{"formula": "Be3CdS3Se(11-20) surface", "sg": "#160", "case": "slab thickness = 9.0 Å", "xc": "PBEsol", "ionization energy [eV]": 5.4}